Computed values

An O-site vacancy adjacent to P on the Si site in quartz (SiO2) [P3221, No. 154] (charge +1, C1 symmetry, local vibrational mode: the only one, mainly a stretch of O-P, in a phonon gap) was studied in PBEsol at r2SCAN's lattice (remark: its lab check passed, but had no case like this), where its ν_harm equals 992 cm^-1.
Within RPBE at r2SCAN's lattice, C on Si's site next to interstitial C in 4H-SiC [P63mc] (4H polytype, charge +1, Cs symmetry, local vibrational mode: the highest of 7, shared by the defect's C and C) is found to have a ν_harm of 1406 cm^-1.
Within r2SCAN+rVV10, the band of the antisymmetric Si-N stretch of NH bonded to two Si (one mode per cell) at the reacting site after the step N-H* + Si(nPr)Cl3 → N-Si(nPr)Cl2* + HCl on β-Si3N4(0001) (NH2: 6.0 nm⁻², NH: 6.0 nm⁻²) (cell area 1.5 nm²) (remark: such values missed their lab check in r2SCAN+rVV10; the product may have lower forms) is found to have a ν̃_harm of 1023 cm^-1.
Within rev-vdW-DF2, the band of the antisymmetric deformation of SiH3 bonded to C (mixed with the umbrella of SiH3 bonded to C; 2 modes per cell) at the reacting site after the step SiH4(g) → SiH3* + H* (at the two atoms of one dimer (bare Si and bare C)) on clean Si(001)-(2×1) surface (cell area 2.4 nm²) (remark: the product may have lower forms) is found to have an intensity-weighted mean harmonic frequency of 1883 cm^-1.
Within rev-vdW-DF2, the band of the bend of GeH bonded to three Ge (the higher in wavenumber of 2 such; one mode per cell) at the reacting site after the step GeH3* → GeH* + H2(g) (at two bonded surface atoms (Ge-GeH3 and Ge-H)) on otherwise H-covered Ge(110) (1.4 nm² cell) (remark: the product may have lower forms) is found to have a ν̃_harm of 568 cm^-1.
Ge on Al's site next to interstitial H in α-Al2O3 [R-3c] (charge -1, C3 symmetry, local vibrational mode: the 2nd highest of 2, a bend or wag of H across its bonds to Ge and Al, 2-fold degenerate) was studied in PBEsol at r2SCAN's lattice, where its ν_harm equals 1115 cm^-1.
Within DFT (r2SCAN), a vacancy of N next to interstitial H in wurtzite GaN [P63mc] (charge 0, Cs symmetry, local vibrational mode: the 2nd highest of 3, a bend or wag of H across its bonds to Ga and Ga) is found to have a ν_harm of 855 cm^-1.
A Si self-interstitial in zinc blende Si0.5Ge0.5 (an ordered alloy, charge 0, C1 symmetry, local vibrational mode: the 4th highest of 4, mostly of atoms other than the defect's Si, in a phonon gap) was studied in DFT (r2SCAN) (remark: its lab check passed, but had no case like this), where its ν_harm equals 280 cm^-1 and its harmonic wavenumber for ²⁸Si → ³⁰Si isotopic substitution at the Si atom of the defect equals 280 cm^-1.